{"formula": "InGaZnO4 (amorphous, quench rate = 270 K/ps)", "case": "O atom (bonded to 1 In, 1 Ga and 2 Zn at 1.91 to 2.29 Å), defect-free, quenched sample 8", "xc": "r²SCAN with semicore states", "remark": "such values missed their lab check; a learned potential made the glass", "electric quadrupole coupling constant C_Q of the O-17 nucleus [MHz]": -4.33}